First-principles data

Crystal  Space group  Case  Theory  Remark  Result
monoclinic HfO2  #14  nitrogen interstitial defect, total magnetic moment 0 μB for q = +1 and 1 μB for q = 0, metastable configuration at q = +1  HSE06 hybrid DFT  a lower electronic state was found; one vibration describes it poorly; from an extrapolated curve; such barriers missed their lab check, and real ones can be far lower  Eb,n (classical, CC diagram, q = +1 before capture) 0.24 eV
diamond cubic Si  Fd-3m  vacancy of Si, net spin 0 μB at charge 0 and 1 μB at charge -1  DD-r2SCAN  the spin is unsure; a lower electronic state was found; from an extrapolated curve; such barriers missed their lab check, and real ones can be far lower  Eb,n (classical, CC diagram, q = 0 before capture) 0.06 eV
β-Si3N4  -  sulfur on the nitrogen site, N site surrounded by 3 Si atoms averaging 1.73 Å away, m_tot(q = 0) = 1 μB, m_tot(q = -1) = 0 μB  HISS  one charge is never the lowest (negative U); such barriers missed their lab check, and real ones can be far lower  Eb,n (classical, CC diagram, q = 0 before capture) 0.11 eV; Marcus barrier for conduction-band electron capture by the 0 charge state 0.13 eV; nonradiative hole capture barrier in the Marcus approximation, charge state -1 before capture 1.53 eV
wurtzite GaN  P63mc  Ge on N's site, net spin 0 μB at charge +5 and 1 μB at charge +4, in a metastable form at charge +4  HSE06 hybrid DFT  it has rearranged away from the named sites; the same atoms are lower as another defect; one charge is never the lowest (negative U); an unsure charge correction; such barriers missed their lab check, and real ones can be far lower  Eb,p (classical, CC diagram, q = +4 before capture) 0.04 eV